First-principles data

When the (110) surface of MgHgS2 (P4/mmm) (16.3 Å film) is calculated with DFT-PBE, the work function is 4.8 eV.
We ran EAM (force field) on CoNiPt (No. 156) and found that its bulk modulus is 187 GPa.
When the (100) surface plane of GeHgSe₂ (No. 31) (3.9 Å film) is calculated with PW91, the ionization energy is 5.5 eV.
When a slab cut parallel to the (0001) plane of MnNb₂ (about 11 Å thick ({111} on the underlying cubic axes), with Zr for the outermost Nb) is calculated with DFT-PBEsol, the density of states within about 0.2 eV of the Fermi level is 1.037 states/eV per atom.
When a slab cut parallel to the (110) plane of CdO (about 8 Å thick, with Hg for the outermost Cd) is calculated with DFT-PBE (remark: doubtful), the density of states within about 0.2 eV of the Fermi level is 0.338 states/eV per atom.
When a neutral V_Si center in CsCl-type RuSi (32-atom cell, Ru-rich) is calculated with PET-OMAD-S (machine-learned potential), the formation energy is -0.1 eV.
When the (100) surface plane of C54 Si₂Ti (No. 70) (3.6 Å film) is calculated with DFT-r2SCAN, the work function is 4.0 eV. Experiment gives Si2Ti (Fddd) a work function of 3.95 eV.
When A15 IrTi₃ is calculated with DFT-PBE, the density of states within about 0.4 eV of the Fermi level is 1.328 states/eV per atom.
When GeIrNi₃Si₃ (No. 6) is calculated with SevenNet-0 (machine-learned potential) (remark: doubtful: it relaxed to a cell whose proportions differ from the given one's by over 8%), the bulk modulus is 169 GPa.
We ran revPBE on the (110) surface plane of L10 CoPt (No. 123) (3.8 Å film) and found that its density of states within about 0.2 eV of the Fermi level is 1.397 states/eV per atom, its spin polarisation near the Fermi level is -75.15 % and its largest spin moment on one atom is 2.023 μB.
When W2B (I4/mcm) is calculated with DFT-PBEsol, the density of states within about 0.4 eV of the Fermi level is 0.540 states/eV per atom.
We ran PET-OMat-S (machine-learned potential) on Al₆AsPSb₄ (No. 6) and found that its volume is 27 Å³ per atom.
When the (001) surface plane of Co (No. 225) (12.1 Å film) is calculated with rev-vdW-DF2, the magnetic moment is 1.6 μB per atom.
We ran DFT-PBEsol on the (010) surface plane of Cd₃Se₄Zn (No. 8) (8.4 Å film) and found that its surface energy is 0.3 J/m².
We ran AM05 on the (112̄0) surface plane of CaMg (No. 166) (3.7 Å film) and found that its density of states within about 0.2 eV of the Fermi level is 0.961 states/eV per atom.
We ran MACE-MPA-0 (machine-learned potential) on C₂GaV (No. 160) and found that its bulk modulus is 163 GPa.